Simulation summary

Task: estimate the r²SCAN on HSE06 geometries result for a Wᵢ center in m-HfO₂ (charge -1, spin 1/2, about C1 symmetry, nucleus: Hf with 7 O at 2.07 to 2.24 Å, 2.88 Å from the atom with the most spin) (remark: hardly checked against measurements for such a metal; the isotropic part lacks core polarization).
Answer: A_iso(¹⁷⁷Hf) -8.40 MHz and ¹⁷⁷Hf anisotropic hyperfine parameter b (A∥ = a + 2b) -0.56 MHz